Computed values

[r2SCAN+U] CoCu2B2O6 (10-2) (P21/c, no. 14), outermost layer O, subsurface O and Cu2CoBO2: moment within spheres of topmost atoms (Cu) = 0.65 μB, moment within spheres of topmost atoms (Co) = 2.56 μB